Simulation summary

According to PET-OMat-S (machine-learned potential), PdAuAgIn [I-4m2] has a C44 of 36.63 GPa, a νH of 0.403, a polycrystalline P-wave velocity of 3.395 km/s, a speed of sound (shear waves, polycrystal) of 1.371 km/s and a Debye temperature from elastic constants of 176.8 K.
According to PET-OMat-S (machine-learned potential), Mn3Pt2 [P4/mmm] (remark: not the ground state) has a C44 of 83.99 GPa, a νH of 0.333, a polycrystalline P-wave velocity of 4.254 km/s, a speed of sound (shear waves, polycrystal) of 2.126 km/s and a Debye temperature from elastic constants of 290.6 K.
At the SevenNet-l3i5 (machine-learned potential) level, Hg5SSeTe3 [R3m] shows a C44 of 9.65 GPa, a νH of 0.356, a polycrystalline P-wave velocity of 2.651 km/s, a speed of sound (shear waves, polycrystal) of 1.253 km/s and a Debye temperature from elastic constants of 129.9 K.
At the PET-OMAD-S (machine-learned potential) level, Ga5In3N8 [P3m1] shows a C44 of 59.31 GPa, a νH of 0.297, an estimated Vickers hardness (empirical correlation) of 10.98 GPa, a polycrystalline P-wave velocity of 6.241 km/s, a speed of sound (shear waves, polycrystal) of 3.350 km/s and a Debye temperature from elastic constants of 474.9 K.
At the PET-OMat-S (machine-learned potential) level, TiMoC [P31m] shows a C44 of 112.9 GPa, a νH of 0.302, a polycrystalline P-wave velocity of 7.417 km/s, a speed of sound (shear waves, polycrystal) of 3.949 km/s and a Debye temperature from elastic constants of 564.0 K.
At the PBEsol level, ordered InP0.6As0.4 [R3m] shows a C44 of 25.97 GPa, a νH of 0.293, an estimated Vickers hardness (empirical correlation) of 4.470 GPa, a polycrystalline P-wave velocity of 4.445 km/s, a speed of sound (shear waves, polycrystal) of 2.404 km/s and a Debye temperature from elastic constants of 268.0 K.
At the PET-OMat-S+D3(BJ) (machine-learned potential) level, BeZn2SeTe2 [P3m1] shows a C44 of 23.63 GPa, a νH of 0.281, a polycrystalline P-wave velocity of 4.186 km/s, a speed of sound (shear waves, polycrystal) of 2.309 km/s and a Debye temperature from elastic constants of 265.1 K.
According to PET-OMat-S (machine-learned potential), Al4RhBaSi2 [P4/mmm] has a C44 of 60.87 GPa, a νH of 0.243, a polycrystalline P-wave velocity of 5.931 km/s, a speed of sound (shear waves, polycrystal) of 3.455 km/s and a Debye temperature from elastic constants of 424.2 K.
According to rVV10, SnZrS2Se2 [P-3m1] has a C44 of 10.78 GPa and a νH of 0.255.
According to PET-MAD-S 1.6 (machine-learned potential), AlCs2H5 [P4/mmm] has a C44 of 14.99 GPa, a νH of 0.217, a polycrystalline P-wave velocity of 3.285 km/s, a speed of sound (shear waves, polycrystal) of 1.976 km/s and a Debye temperature from elastic constants of 239.6 K.
According to PBEsol, TaCuIr2 [Fm-3m] has a C44 of 164.6 GPa and a νH of 0.400.
According to PET-OMat-S (machine-learned potential), Ti3Zn2Ga [P4/mmm] has a C44 of 94.29 GPa and a νH of 0.317.